First-principles data

elpasolite K2NaAlH6 was studied in the Bethe-Salpeter equation (on r²SCAN's bands), where its BSE binding energy of the lowest singlet exciton equals 0.628 eV.
MgSb2O6 [P-31m, no. 162] was studied in the Bethe-Salpeter equation (on r²SCAN's bands), where its BSE binding energy of the lowest singlet exciton equals 0.363 eV, its E(first bright exciton) − E(S_1) equals 0.000 meV, its total oscillator strength of the lowest bright exciton equals 0.34 per nm³, its lowest bright exciton oscillator strength for optimally polarised light equals 1.0 per nm³ and its exciton singlet–triplet splitting equals 116.6 meV.
Within the Bethe-Salpeter equation (on r²SCAN's bands), MgAs2O4 [P42/mbc, no. 135] is found to have a BSE binding energy of the lowest singlet exciton of 0.672 eV, an E(first bright exciton) − E(S_1) of 0.000 meV, an energy difference ΔE between the first non-dark singlet state and the lowest singlet state of 0.000 meV and an exciton singlet–triplet splitting of 602.4 meV.
CsAsF6 [R-3] (gap: G0W0) was studied in the Bethe-Salpeter equation (on r²SCAN's bands), where its BSE binding energy of the lowest singlet exciton equals 3.646 eV, its E(first bright exciton) − E(S_1) equals 1101 meV, its total oscillator strength of the lowest bright exciton equals 2.03 per nm³, its lowest bright exciton oscillator strength for optimally polarised light equals 3.1 per nm³ and its exciton singlet–triplet splitting equals 418.4 meV.
Within the Bethe-Salpeter equation (on r²SCAN's bands), CdBr2F8 [P4/mcc, no. 124] (gap: HSE06) is found to have a BSE binding energy of the lowest singlet exciton of 2.275 eV, an energy difference ΔE between the first non-dark singlet state and the lowest singlet state of 1781 meV and an exciton singlet–triplet splitting of 815.0 meV.
ScOBr [Pmmn, no. 59] was studied in the Bethe-Salpeter equation (on r²SCAN's bands), where its BSE binding energy of the lowest singlet exciton equals 0.742 eV, its E(first bright exciton) − E(S_1) equals 5 meV, its total oscillator strength of the lowest bright exciton equals 2.41 per nm³, its lowest bright exciton oscillator strength for optimally polarised light equals 7.2 per nm³ and its exciton singlet–triplet splitting equals 93.8 meV.
K2B4O7 [P-1, no. 2] (gap: G0W0) was studied in the Bethe-Salpeter equation (on r²SCAN's bands), where its BSE binding energy of the lowest singlet exciton equals 1.500 eV, its E(first bright exciton) − E(S_1) equals 643 meV, its energy difference ΔE between the first non-dark singlet state and the lowest singlet state equals 0.000 meV, its total oscillator strength of the lowest bright exciton equals 0.18 per nm³, its lowest bright exciton oscillator strength for optimally polarised light equals 0.6 per nm³ and its exciton singlet–triplet splitting equals 130.7 meV.
Tl2SiF6 [Fm-3m] was studied in the Bethe-Salpeter equation (on r²SCAN's bands), where its BSE binding energy of the lowest singlet exciton equals 0.897 eV, its E(first bright exciton) − E(S_1) equals 0.000 meV, its total oscillator strength of the lowest bright exciton equals 12.73 per nm³, its lowest bright exciton oscillator strength for optimally polarised light equals 12.7 per nm³ and its exciton singlet–triplet splitting equals 1014.3 meV.